Calculated properties

Q: What does r2SCAN on HSE06 geometries give for the complex formed by a chlorine atom occupying an oxygen lattice site and a niobium atom occupying a zirconium lattice site in monoclinic ZrO2 (charge -1, spin 1/2, on the O site with 3 Zr at a mean 2.09 Å, about C1 symmetry, nucleus: Cl with 1 Nb at 2.39 Å, 2 Zr at 2.45 to 2.61 Å and 3 O at 2.64 to 2.72 Å, part of the defect, 2.39 Å from the atom with the most spin) (remark: the isotropic part lacks core polarization; in a test radical the isotropic part was over 25% off the all-electron value)?
A: The ³⁵Cl isotropic hyperfine coupling constant is 1.86 MHz and the axial part b of the chlorine-35 hyperfine interaction (where A∥ = a + 2b) is -0.82 MHz.